Computed values

rhombohedral In<sub>4</sub>AlN<sub>4</sub>Sb (R3m, #160) | r2SCAN | density of states within about 0.2 eV of the Fermi energy 0.111 states/eV per atom
triclinic FeN<sub>4</sub> (P-1, #2) | r2SCAN | density of states within about 0.2 eV of the Fermi energy 0.153 states/eV per atom | max. atomic spin moment m<sub>s</sub> 0.001 Bohr magnetons
tetragonal VTa<sub>5</sub>Pt<sub>2</sub> (P-4m2, #115) | LAK | density of states within about 0.2 eV of the Fermi energy 0.703 states/eV per atom | spin polarization near E<sub>F</sub> 0.98 % | max. atomic spin moment m<sub>s</sub> 1.397 Bohr magnetons
rhombohedral CrB<sub>2</sub> (R-3m, #166) | LDA (VWN) | density of states within about 0.2 eV of the Fermi energy 0.415 states/eV per atom
cubic Y<sub>2</sub>PtPd (Fm-3m, #225) | WC | density of states within about 0.2 eV of the Fermi energy 0.583 states/eV per atom | Fermi-surface average of v<sub>F</sub> 6.517 10⁵ m/s
tetragonal ScY<sub>3</sub>Ag<sub>2</sub> (P4/mmm, #123), lattice parameters set to LaY<sub>3</sub>Ag<sub>2</sub> values | r2SCAN | density of states within about 0.2 eV of the Fermi energy 1.204 states/eV per atom | directionally averaged bare plasma frequency 3.381 eV | Drude plasma frequency for light polarized in the basal plane 3.864 eV | (ρλ)_avg over directions 14.46 10⁻¹⁶ Ω m² | basal-plane ρλ 11.33 10⁻¹⁶ Ω m² | ρ<sub>0λ</sub> along c 32.33 10⁻¹⁶ Ω m²
TaNbCN (P63mc) | r²SCAN+SOC | density of states within about 0.2 eV of the Fermi energy 0.287 states/eV per atom
AgAlF6 (R-3) | r2SCAN (remark: doubtful: a missing or small moment may come from starting with too little spin, or none) | density of states within about 0.2 eV of the Fermi energy 1.314 states/eV per atom